- 4H-SiC (P63mc), Cl on C's site next to interstitial F, 4H polytype, charge +1, spin 1/2, on the hexagonal site of C, about C1 symmetry, nucleus: F with 1 Si at 1.75 Å, part of the defect, 2.81 Å from the atom with the most spin: PBEsol on HSE06 geometries net unpaired spin inside the atomic Voronoi polyhedron 0.006 electrons
- monoclinic HfO2 (P2_1/c, monoclinic), N–Nb defect pair (N_i–Nb_Hf), charge -1, spin 1/2, about C1 symmetry, nucleus: Hf with 7 O at 2.02 to 2.28 Å, 3.28 Å from the atom with the most spin: r2SCAN on HSE06 geometries (remark: this charge is never the stable one) net unpaired spin inside the atomic Voronoi polyhedron 0.000 electrons
- HfZrO4 (Pc, monoclinic), Y–Ta defect pair (YZr–TaHf), polar orthorhombic phase, Hf and Zr in alternate (001) planes, charge -1, spin 1/2, about C1 symmetry, nucleus: Zr with 7 O at 2.05 to 2.25 Å, 3.46 Å from the atom with the most spin: HSE06 net unpaired spin inside the atomic Voronoi polyhedron 0.009 electrons, Ns↑ − Ns↓ in the atom's PAW sphere 0.002 electrons, d contribution to the site's PAW-sphere spin magnetisation 0.006 electrons